Simulation summary

Compound, System, Functional, Remark, ΔETS relative to the clean surface (gas-phase reference for both) [eV]
surface step Rh(acac)3* → Rh(acac)2* + acac* on a slab of Rh(111) carrying 3.2 preadsorbed C₂H₅ per nm², "1.57 nm² cell, acac: acetylacetonate", optB88-vdW//rev-vdW-DF2, the same calculation in rev-vdW-DF2 missed its lab check on clean surfaces' barriers; DFT didn't follow the whole path; the clean surface's value is doubtful, 1.43
SiH₃N(CH₃)₂* dissociation to SiH₂N(CH₃)₂* + H* on the (112) face of Si-terminated tetragonal WSi₂ carrying 9.6 CO per nm², 1.24 nm² cell, rev-vdW-DF2, "this method missed its lab check on clean surfaces' barriers; the layer has a lower arrangement that the search missed; the barrier may be far too high, as the path may not begin at the reactant's lowest pose; the saddle has no imaginary mode on a rigid slab; the surface itself rearranges; counts from the reactant's rearranged layer; the search may have missed a lower arrangement of the layer; may include a further rebuilding of the surface; the layer is metastable", 1.07